| crystal | space group | system | method | standard deviation of the oxygen adsorption energy over the BEEF-vdW ensemble [eV] |
|---|---|---|---|---|
| InPd6Nb | P4/mmm | (112) slab, slab: large | the study of adsorption in BEEF-vdW (on RPBE's structures) | 0.18 |